First-principles data

compound, system, functional, remark, energy difference between the polarities (polarized up minus down) [J/m²]
a shorted capacitor of polar (Pca21) Hf0.5Zr0.5O2 (001) on Ti-ended TiN(111) and under W(110), "8 cation planes thick, ordered alloy, rock-salt TiN and bcc W strained to fit the film, abrupt single-domain model, polarization counted from cubic fluorite", PBEsol with a finer k-mesh on r2SCAN+rVV10 geometries, not checked against measurements, -0.67
"IrAl(001)/PbTiO3(001)/IrAl(001) capacitor (P4mm film, Ir-terminated electrodes) under short-circuit boundary conditions", "16 cation planes thick, ending in TiO2 below and PbO above, CsCl-type IrAl strained to fit the film, abrupt single-domain model", r2SCAN+rVV10, not checked against measurements; the electrode is strained by up to 8.3%, -0.75
shorted capacitor of polar (Pca21) Hf0.5Zr0.5O2 (001) on W(110) and under Mo(110), "8 cation planes thick, ordered alloy, bcc W and bcc Mo strained to fit the film, abrupt single-domain model, polarization counted from cubic fluorite", RPBE on r2SCAN+rVV10 geometries, not checked against measurements, 0.20
shorted MIM structure with TiN(001) plates and a (001)-oriented P4mm BaTiO3 insulator, "16 cation planes thick, ending in TiO2 below and BaO above, rock-salt TiN strained to fit the film, abrupt single-domain model", RPBE on r2SCAN+rVV10 geometries, not checked against measurements; the electrode is strained by up to 6.1%, 1.13
(001)-oriented SrRuO3/P4mm-PbTiO3/SrRuO3 heterostructure with SrO-terminated electrodes under short-circuit boundary conditions, "17 cation planes thick, ending in TiO2, cubic perovskite SrRuO3 strained to fit the film, abrupt single-domain model, with Zr in place of all the outermost cations at its top interface", r2SCAN+rVV10, not checked against measurements, 0.42
(001)-oriented polar orthorhombic Hf0.5Zr0.5O2 (space group Pca2_1) between short-circuited (110)-oriented tungsten electrodes, "8 cation planes thick, ordered alloy, bcc W strained to fit the film, abrupt single-domain model, polarization counted from cubic fluorite, with Al in place of all the outermost cations and 1/2 O removed for each outermost cation at its top interface", PBEsol with a finer k-mesh on r2SCAN+rVV10 geometries, not checked against measurements, -0.40
(001)-oriented polar orthorhombic Hf0.5Zr0.5O2 (space group Pca2_1) between short-circuited (110)-oriented molybdenum electrodes, "single-domain ordered alloy 8 cation planes thick, atomically sharp interfaces, body-centered cubic molybdenum strained to the film, polarization measured from cubic fluorite, top contact with 1/6 additional oxygen atoms per outermost cation", PBEsol with a finer k-mesh on r2SCAN+rVV10 geometries, not checked against measurements, -0.05
zero-bias junction of FE Hf0.5Zr0.5O2(001) (Pca2_1) with Ti-terminated TiN(111) on both sides, "8 cation planes thick, ordered alloy, rock-salt TiN strained to fit the film, abrupt single-domain model, polarization counted from cubic fluorite, with 1 O added for each outermost cation at its top interface", PBEsol on r2SCAN+rVV10 geometries, not checked against measurements, -0.16